First-principles data

| formula | symmetry | case | functional | result |
|---|---|---|---|---|
| Cd3SnSe4 | I-42m | -2% [100] uniaxial strain | GGA-PBEsol | V/N 30 Å³/atom |
| CsCuClBr | Cmcm | - | r²SCAN | effective mass of electrons 0.34 mₑ |